Computed values

At the ωB97M-V/SMD//B3LYP-D4 level, the second transition state in the aqueous cleavage of the B-O bond of B(OH)2-OSi(OH)3 (a cluster model of borosilicate glass) by water (2 further explicit waters, in pure water, associative path; at this point: 3 H transfers) shows a Wiberg bond index (WBI) for the B-O bond to the departing group of 0.57, an IAO charge on the central B atom of 0.89 e and an IAO atomic charge on the departing O atom of -0.84 e. According to ωB97M-V/SMD//B3LYP-D4, the intermediate in the aqueous cleavage of the B-O bond of B(OH)2-OSi(OH)3 (a cluster model of borosilicate glass) by F⁻ (4 further explicit waters, etchant at 1 mol/L, associative path; at this point: adduct) has a Wiberg bond index (WBI) for the B-O bond to the departing group of 0.79, an IAO charge on the central B atom of 0.94 e, an IAO atomic charge on the departing O atom of -0.92 e and a WBI(B–F, new bond) of 0.69.